compound; space group; functional; result
tetragonal Ba-Pd-Au compound Ba4Pd2Au; I-42d, #122; r2SCAN meta-GGA; "minimum barium–palladium bond distance d_min 3.16 Å; minimum barium–gold bond distance d_min 3.27 Å"
orthorhombic strontium iridium boride (Sr2IrB10); Pbam, #55; r2SCAN meta-GGA; "shortest B–B distance 1.71 Å; minimum iridium–boron bond distance d_min 2.23 Å; minimum strontium–boron bond distance d_min 2.98 Å"
monoclinic ordered Sn0.5Ge0.5S2; C2/m, #12; r²SCAN+rVV10; "minimum germanium–sulfur bond distance d_min 2.42 Å; minimum tin–sulfur bond distance d_min 2.54 Å"
TiIr2Al8; Immm; r2SCAN meta-GGA; "minimum iridium–aluminum bond distance d_min 2.55 Å; minimum titanium–aluminum bond distance d_min 2.66 Å"
SrCa2WN4; Pmn21; r2SCAN meta-GGA; "minimum tungsten–nitrogen bond distance d_min 1.85 Å; minimum calcium–nitrogen bond distance d_min 2.28 Å; minimum strontium–nitrogen bond distance d_min 2.43 Å"
orthorhombic Ba2Sb2As; Immm, #71; r²SCAN+rVV10; "minimum antimony–arsenic bond distance d_min 3.13 Å; minimum barium–arsenic bond distance d_min 3.46 Å"
tetragonal Mn-Pt-Ag compound MnPt5Ag2; I4/mmm, #139; r2SCAN meta-GGA; "minimum manganese–platinum bond distance d_min 2.74 Å; shortest Pt–Pt distance 2.74 Å; shortest Ag–Ag distance 2.79 Å"
Ca8Rh3Ag2; Cmmm; r2SCAN meta-GGA; "minimum calcium–rhodium bond distance d_min 2.95 Å; minimum calcium–silver bond distance d_min 3.10 Å"
monoclinic NaCeO(AsO4); C2/c, #15; r2SCAN meta-GGA; "minimum arsenic–oxygen bond distance d_min 1.69 Å; minimum cerium–oxygen bond distance d_min 2.11 Å; minimum sodium–oxygen bond distance d_min 2.32 Å"
rhombohedral rubidium zinc arsenide (RbZn4As3); R-3m, #166; r2SCAN meta-GGA; "minimum zinc–arsenic bond distance d_min 2.43 Å; minimum rubidium–arsenic bond distance d_min 3.48 Å"
NaAgSnCl4; Imma; r²SCAN+rVV10; "minimum silver–chlorine bond distance d_min 2.53 Å; minimum sodium–chlorine bond distance d_min 2.75 Å; minimum tin–chlorine bond distance d_min 2.81 Å"
orthorhombic palladium scandium sulfide (PdSc6S4); Cmcm, #63; r2SCAN meta-GGA; "minimum scandium–sulfur bond distance d_min 2.56 Å; minimum palladium–scandium bond distance d_min 2.70 Å"
orthorhombic gadolinium lutetium oxide (Gd5Lu3O12); I212121, #24; r2SCAN meta-GGA; "minimum lutetium–oxygen bond distance d_min 2.22 Å; minimum gadolinium–oxygen bond distance d_min 2.27 Å"
triclinic C12H16Br2O2; P-1, #2; r²SCAN+rVV10; "minimum carbon–hydrogen bond distance d_min 1.09 Å; minimum carbon–oxygen bond distance d_min 1.21 Å; shortest C–C distance 1.50 Å; minimum carbon–bromine bond distance d_min 1.98 Å"
C28H36N2; P-1; r²SCAN+rVV10; "minimum carbon–hydrogen bond distance d_min 1.08 Å; minimum carbon–nitrogen bond distance d_min 1.16 Å; shortest C–C distance 1.39 Å"
rhombohedral strontium manganese sulfide (SrMn4S8); R-3m, #166; r2SCAN meta-GGA; "minimum manganese–sulfur bond distance d_min 2.37 Å; minimum strontium–sulfur bond distance d_min 2.97 Å"
monoclinic Tl2BaGeBr6; P21/c, #14; r²SCAN+rVV10; "minimum germanium–bromine bond distance d_min 2.80 Å; minimum barium–bromine bond distance d_min 3.17 Å; minimum thallium–bromine bond distance d_min 3.22 Å"
cubic U-Rh-Zn compound URh2Zn20; Fd-3m, #227; r2SCAN meta-GGA; "minimum rhodium–zinc bond distance d_min 2.50 Å; shortest Zn–Zn distance 2.60 Å; minimum uranium–zinc bond distance d_min 3.05 Å"
LiPtBe4; F-43m; r2SCAN meta-GGA; "shortest Be–Be distance 2.15 Å; minimum lithium–beryllium bond distance d_min 2.53 Å; minimum platinum–beryllium bond distance d_min 2.53 Å"
orthorhombic ZrICl2; Cmcm, #63; r²SCAN+rVV10; "minimum zirconium–chlorine bond distance d_min 2.55 Å; minimum zirconium–iodine bond distance d_min 2.90 Å"
orthorhombic Zr-Au-In compound ZrAu4In; Cmmm, #65; r2SCAN meta-GGA; "shortest Au–Au distance 2.90 Å; minimum gold–indium bond distance d_min 2.91 Å; minimum zirconium–gold bond distance d_min 2.91 Å"
Pd9PtGa2; P4/mmm; r2SCAN meta-GGA; "minimum palladium–gallium bond distance d_min 2.70 Å; shortest Pd–Pd distance 2.71 Å; minimum palladium–platinum bond distance d_min 2.77 Å"
monoclinic PdNTe; P21/c, #14; r²SCAN+rVV10; "shortest N–N distance 1.09 Å; minimum palladium–tellurium bond distance d_min 2.75 Å"
monoclinic rubidium yttrium plutonium selenide (Rb3Y2PuSe6); C2/m, #12; r²SCAN+rVV10; "minimum yttrium–selenium bond distance d_min 2.89 Å; minimum plutonium–selenium bond distance d_min 2.94 Å; minimum rubidium–selenium bond distance d_min 3.39 Å"